Calculated properties

Formula & Space group & Case & Functional & Remark & Result \\
\hline
ScAl7N8 & Cm & Ba on Sc's site, an ordered alloy & r²SCAN with HSE06 band edges + a polaron self-interaction correction & this method missed its lab check on levels & zero phonon line (electron capture at charge 0) 3.19 eV; relaxation energy (electron capture at charge 0) 0.74 eV; mean phonon energy (electron capture at charge 0) 66 meV; lower bound on the Huang Rhys factor (electron capture at charge 0) 11.2; classical barrier to nonradiative capture (electron capture at charge 0) 2.03 eV; emission width at 300 K (electron capture at charge 0) 0.56 eV \\
interstitial H in loosely packed, low-density amorphous InGaZnO4 (4.75 g/cm³) & - & total charge -1, hydroxyl O with neighbours Zn (2.01 Å) and Ga (2.07 Å), 2.94 Å between H and the next O & r²SCAN & a learned potential made the glass; this method's wavenumbers just missed their lab check & harmonic O-H stretch wavenumber 3804 cm-1; O-H bond length 0.963 Å; Bader charge of H 0.56 e \\
NClBr2 → NBr2 + Cl (gas phase) & - & - & r²SCAN-D4//ωB97X-D3(BJ) & not checked against measurements & bond dissociation energy at 0 K 1.44 eV \\
amorphous In-Ga-Zn oxide (In:Ga:Zn = 3:2:1) & - & Ga atom (bonded to 5 O; 3.50 Å from the defect) at an O vacancy (charge 0; the missing O was bonded to 2 In and 2 Ga; nearest metals In at 1.9 Å, Ga at 2.2 Å, In at 2.3 Å, Ga at 2.4 Å and In at 2.9 Å) & LAK on r²SCAN geometries & such values missed their lab check; a learned potential made the glass & quadrupole coupling C_Q of ⁷¹Ga 16.8 MHz \\
freestanding (101)-oriented Hf0.5Zr0.5O2 thin film 3 cation layers thick, cut from the ferroelectric orthorhombic Pca2_1 phase & - & polar c axis, alternating Hf/Zr layers, bare surfaces named for the polarization before relaxation & r²SCAN+rVV10 & not checked against measurements; the film left that phase as it relaxed, and what it became depends on the search; the k-mesh can miss a band edge & ionisation energy (polarization's positive face) 7.10 eV; ionisation energy (polarization's negative face) 7.03 eV; electron affinity (polarization's positive face) 3.22 eV; electron affinity (polarization's negative face) 3.15 eV; calculated band gap (counting any surface states) 3.9 eV \\
3C-silicon carbide & #216 & Cl_C, 3C polytype, charge +2, spin 1/2, about Td symmetry, nucleus: C with 4 Si at 1.88 to 1.89 Å, 5.25 Å from the atom with the most spin, mean of 4 alike & r²SCAN on HSE06 geometries & the cell is far too small for this state; in a test radical the isotropic part was over 25% off the all-electron value & isotropic ¹³C hyperfine coupling a 11.2 MHz; axial ¹³C hyperfine coupling b (A∥ = a + 2b) 0.02 MHz \\
the gas-phase ion-pair formation e⁻ + ZrCp(NMe2) → ZrCp⁺ + NMe2⁻ + e⁻ & - & - & r²SCAN-D4//ωB97X-D3(BJ) & not checked against measurements & thermochemical threshold energy at 0 K 8.70 eV \\
clean (100) face of TiN versus amorphous Si3N4 carrying 4.3 NH2 and 4.3 NH groups per square nanometer & - & initial uptake of tricarbonyl(trimethylenemethane)ruthenium after the inhibitor acetic acid (100 Pa; a layer with a one-molecule gap in each cell wherever it stays), at 10 Pa precursor & transition-state theory on rev-vdW-DF2//r²SCAN+rVV10 (no better than guessing on published processes) & this method missed its lab check on sticking probabilities; first steps on ideal surfaces, not a film's selectivity; one patch of a glass that a learned potential made; the limits are for a further step that takes 1 s or no time; the slab has a lower form; this approach missed its lab check on selectivity; uptake on Si3N4 may be too low; uptake on TiN(100) is rough & lower limit of log10 of the uptake rate on TiN(100) over that on Si3N4 (150 °C) -2.8; lower limit of log10 of the uptake rate on TiN(100) over that on Si3N4 (250 °C) -2.9; lower limit of log10 of the uptake rate on TiN(100) over that on Si3N4 (350 °C) -2.4; upper limit of log10 of the uptake rate on TiN(100) over that on Si3N4 (150 °C) 12.3; upper limit of log10 of the uptake rate on TiN(100) over that on Si3N4 (250 °C) 9.9; upper limit of log10 of the uptake rate on TiN(100) over that on Si3N4 (350 °C) 8.4 \\
initially unpassivated TiN(100) with chlorine adsorbed to an areal density of 8.4 atoms/nm² & - & removal of one surface atom as TiCl(g), 0.71 nm² supercell & r²SCAN+rVV10 & not checked against measurements; an upper bound & removal energy (at the easiest site found, with any ligands taken from the surface) 7.09 eV \\
amorphous In-Ga-Zn oxide (In:Ga:Zn = 4:1:1) & - & O atom (bonded to 3 In and 1 Zn; to 2 In and 1 Zn without the defect; 3.71 Å from the defect) at an O vacancy holding one H (charge -1; as H on metal; the missing O was bonded to 2 In, 1 Ga and 1 Zn; nearest metals Zn at 1.8 Å, In at 1.8 Å, Zn at 2.5 Å, In at 2.7 Å and In at 3.5 Å) & r²SCAN & such values missed their lab check; a learned potential made the glass; it may ionize in a larger cell; metals trap two of the electrons, and in HSE06 such forms are almost never as stable as charge +1 & quadrupole coupling C_Q of ¹⁷O -3.13 MHz; field-gradient asymmetry η 0.49 \\
gas-phase dissociation IrCp(CO)(py) → IrCp(py) + CO & - & py: pyridine & B2GP-PLYP-D3(BJ)//ωB97X-D3(BJ) & not checked against measurements & bond dissociation energy at 0 K 1.32 eV \\
gas-phase electron-impact dissociative ionization e + WClBr2 → WBr2⁺ + Cl + 2e & - & - & r²SCAN-D4//ωB97X-D3(BJ) & not checked against measurements & thermochemical threshold energy at 0 K 12.26 eV \\
YPt2Si2 & #139 & relaxed using the r2SCAN functional & HSE & - & product ρλ of resistivity and mean free path (constant mean free path, along a) 13.1 ×10⁻¹⁶ Ω m²; product ρλ of resistivity and mean free path (constant mean free path, along c) 8.82 ×10⁻¹⁶ Ω m²; product ρλ of resistivity and mean free path (constant mean free path, from the conductivity's mean over directions) 11.3 ×10⁻¹⁶ Ω m² \\
atomic Cl adsorbed on Ni/Si-terminated NiSi(111) precovered with 1.9 acac per nm² & - & 1.54 nm² cell, acac: acetylacetonate & RPBE//rev-vdW-DF2 & the same calculation in rev-vdW-DF2 missed its lab check on clean surfaces; the clean surface's cell may differ in width & change in adsorption energy from the clean surface (positive if weaker) 0.08 eV \\
α-As2Te3 & C2/m & interstitial Ti & r²SCAN+rVV10 & this charge state isn't settled & distance from the Ti atom to its nearest neighbour, Te (charge +4) 2.62 Å; distance from the Ti atom to its nearest neighbour, As (charge 0) 2.63 Å \\
gaseous GeCl3(OMe)⁻ & - & doublet, anion of: trichloro(methoxy)germane & ωB97X-D3(BJ) & - & Hirshfeld charge on the Ge atom 0.29 e; least positive Hirshfeld charge on one Cl atom -0.36 e; most positive Hirshfeld charge on one Cl atom -0.28 e; Hirshfeld charge on the methoxo ligand -0.30 e; Hirshfeld spin population on the Ge atom 0.43; lowest Hirshfeld spin population on one Cl atom 0.09 \\